{"formula": "Sr4Zr3O10 in the Ruddlesden-Popper structure", "case": "(001) film at -2% biaxial strain, space group P21/c", "xc": "r2SCAN+rVV10", "remark": "not checked against measurements; the Ruddlesden-Popper cell can't hold tilts that may lower it", "effective coordination number of Zr": 6, "largest displacement of Zr from its ideal site [Å]": 0.08, "largest displacement of O from its ideal site [Å]": 0.49}
{"formula": "interfacial Pt in the Cu(111)/N-TaN(0001) coincidence interface (N-terminated TaN, WC structure type)", "case": "one solute atom per 0.66 nm², matched at 4:3 surface cells, rotated by 30°, TaN strained by -0.6% and -0.6%", "xc": "r²SCAN", "remark": "not checked against measurements; an idealized interface, with no sites tried inside the TaN; the fracture surfaces are metastable; the host has moments that may be an artifact", "free-surface segregation energy from a substitutional site in bulk Cu (negative if bound) (solute on the TaN fracture surface) [eV]": 2.08}
{"formula": "bixbyite indium oxide", "case": "Au substituting for In (AuIn), on the In site with 6 O neighbours at a mean 2.18 Å, net spin 1 μB at charge +1 and 0 μB at charge 0, in a metastable form at charge 0", "xc": "DD-r2SCAN", "remark": "one charge is never the lowest (negative U); such values missed their lab check", "relaxation energy (charge +1, from the geometry of charge 0) [eV]": 1.14, "Huang Rhys factor (charge +1, from the geometry of charge 0)": 29, "effective phonon energy (charge +1, along the +1/0 configuration coordinate) [meV]": 35, "relaxation energy (charge 0, from the geometry of charge +1) [eV]": 1.28, "Huang Rhys factor (charge 0, from the geometry of charge +1)": 40, "effective phonon energy (charge 0, along the +1/0 configuration coordinate) [meV]": 28}
{"formula": "clean Co(0001)", "case": "ordered monolayer of the thiol C11H22S (R-SH → RS* + ½ H2, R = undec-10-enyl), 3.81 molecules per nm², 1 per cell", "xc": "r2SCAN+rVV10 on rev-vdW-DF2 geometries", "remark": "not checked against measurements", "reaction energy per molecule (from the uncoated surface and the gas, negative if favourable) [eV]": -2.54, "work function of the uncoated surface [eV]": 5.12}
{"formula": "gas-phase protolytic release of cyclopentadiene from CpRh(butadiene) by HCl, leaving Rh(CH2CHCHCH2)Cl", "xc": "transition-state theory with Eckart tunneling on r2SCAN-D4//ωB97X-D3(BJ)", "remark": "the same calculation in ωB97M-V missed its lab check on rates; part of the path wasn't followed, so the barrier may be higher", "log10 of the rate constant in cm³ molecule⁻¹ s⁻¹ (100 °C, high-pressure limit)": -25.1, "log10 of the rate constant in cm³ molecule⁻¹ s⁻¹ (200 °C, high-pressure limit)": -22.6, "log10 of the rate constant in cm³ molecule⁻¹ s⁻¹ (300 °C, high-pressure limit)": -20.9, "log10 of the rate constant in cm³ molecule⁻¹ s⁻¹ (400 °C, high-pressure limit)": -19.7}
{"formula": "AlN(0001) with 3/4 ML of F (1 ML = one per top-layer Al atom)", "case": "C atom (bonded to N and Al of the surface) of reacted CF2 (split into C (on Al and N) and 2 × F (on Al)), coverage 1.00 per nm²", "xc": "r2SCAN ΔSCF on r2SCAN+rVV10 geometries", "remark": "not checked against measurements; the slab has an unscreened polarization field; other products may be lower", "initial-state part of the C 1s shift (relative to C bonded to 2 F in gaseous CF2) [eV]": -2.16}
{"formula": "reconstructed NH2- and NH-terminated amorphous Si3N4 surface with 5.2 HF/nm² added", "case": "recoil ejection of NH3 from the surface, kick along the outward normal to the group NH3 as a whole, which has no covalent bonds to the surface and whose N lies 2.21 Å below the highest atom, 1.16 nm² cell at 0 K", "xc": "r2SCAN+rVV10 on r2SCAN geometries", "remark": "not checked against measurements; a learned potential made the glass", "frozen-atom removal energy (to take neutral NH3 far away with every atom frozen) [eV]": 0.62}
{"formula": "amorphous silicon nitride with excess silicon and 13 at.% incorporated H (SiN:H, simulated as Si52N56H16)", "case": "one H2 molecule, at one cell's bottleneck, in a ring of 7 Si and 6 N atoms, centred 1.87 Å from the nearest atom of the undisturbed glass, closest contact H to Si 1.97 Å, at the transition state", "xc": "r2SCAN+rVV10", "remark": "the glass is a bond-switching model", "Bader charge of the molecule [e]": -0.05, "bond length in the molecule [Å]": 0.751, "largest displacement of an atom of the glass [Å]": 0.33, "strain energy of the glass [eV]": 0.31}
{"formula": "gaseous VCl3(OSiMe3)⁺", "case": "singlet, cation of: trichloro(trimethylsiloxo)vanadium", "xc": "ωB97X-D3(BJ)", "V-Cl distance (center to ligand) [Å]": 2.074, "V-O distance [Å]": 1.610, "Cl-V-Cl angle [degrees]": 110, "smallest Cl-V-O angle [degrees]": 108, "largest Cl-V-O angle [degrees]": 109}
{"formula": "Al_Co at the Si-terminated CoSi2(111)/Si-terminated 3C-SiC(111) coincidence interface", "case": "one solute atom per 1.10 nm², matched at 9:13 surface cells, rotated by 13.9°, SiC strained by 1.5% and 1.5%", "xc": "r²SCAN", "remark": "this method missed its lab check; an idealized interface, with no sites tried inside the SiC", "Rice-Wang change in the work of separation per solute atom (negative if embrittling) (solute on the CoSi2 fracture surface) [eV]": -1.11, "change in the work of separation per area (solute on the CoSi2 fracture surface) [J/m²]": -0.16}
{"formula": "SiCl3N(CH3)2 on the Si/Ti-terminated (0001) surface of Ti5Si3", "xc": "detailed balance with unit sticking on r2SCAN+rVV10//rev-vdW-DF2", "remark": "the same calculation in rev-vdW-DF2 missed its lab check on binding energies; run without spin, with rev-vdW-DF2's change with spin added; the program warned about an electronic state; some starts fell apart, so it may be short-lived", "log10 of the desorption rate constant in s⁻¹ (200 °C)": 7.3, "log10 of the desorption rate constant in s⁻¹ (300 °C)": 9.2, "log10 of the desorption rate constant in s⁻¹ (400 °C)": 10.6}
{"formula": "an extra H atom in amorphous Ru37Ta37N26", "case": "in one cell, at the most stable site, with nearby atoms Ru 1.68, Ta 2.01, Ta 2.10 Å away", "xc": "r²SCAN", "remark": "a learned potential made the glass", "vibrational frequency of H in the fixed host (lowest of three modes) [cm⁻¹]": 779, "vibrational frequency of H in the fixed host (middle of three modes) [cm⁻¹]": 1090, "vibrational frequency of H in the fixed host (highest of three modes) [cm⁻¹]": 1763}
{"formula": "amorphous gallium-zinc oxide (5:1 Ga:Zn)", "case": "O atom (neighbours Ga at 1.82 Å (which has 4 O), Ga at 1.87 Å (4 O), Ga at 2.06 Å (5 O)), defect-free, quenched sample 3, 1 eV broadening, energy scale calibrated to ZnO's measured peak", "xc": "r2SCAN with a full core hole", "remark": "not checked against measurements; a learned potential made the glass", "peak cross-section of the O K-edge absorption (1st of 2 peaks) [Mb]": 1.16, "peak cross-section of the O K-edge absorption (2nd of 2 peaks) [Mb]": 1.05}
{"formula": "4H-silicon carbide", "sg": "P63mc", "case": "Be substituting for C (BeC), 4H polytype, charge -1, spin 1/2, on the quasi-cubic site of C, about Cs symmetry, nucleus: Si with 3 C at 1.90 to 1.91 Å and 1 Be at 1.97 Å, 1.97 Å from the atom with the most spin, mean of 2 alike", "xc": "r2SCAN on HSE06 geometries", "remark": "the isotropic part lacks core polarization", "isotropic ²⁹Si hyperfine coupling a [MHz]": 27.5, "axial ²⁹Si hyperfine coupling b (A∥ = a + 2b) [MHz]": 0.94}
{"formula": "bare Ir(111)", "case": "F atom (bonded to Ta, and to Ir of the surface; one of 2 alike) of intact adsorbed TaF5, coverage 0.98 per nm²", "xc": "RPBE ΔSCF on r2SCAN+rVV10 geometries", "remark": "not checked against measurements", "core-level F 1s binding-energy shift (relative to F bonded to Ta in gaseous TaF5, a mean over 5 such atoms, after adding the adsorbate-free surface's work function) [eV]": -3.59}
{"formula": "osmium monosilicide", "sg": "Pm-3m", "case": "freestanding 1.1-nm-thick (111)-oriented thin film, 13 atomic layers, both faces Si-terminated, 300 K, current along [1-21]", "xc": "r²SCAN", "remark": "not checked against measurements", "ballistic conductance per width [G₀/nm]": 8.18, "ballistic conductance per cross-sectional area [×10¹⁵ S/m²]": 0.575, "ratio to the bulk's ballistic conductance per area": 1.24, "ratio to the bulk's conductivity (at the same constant relaxation time)": 0.928}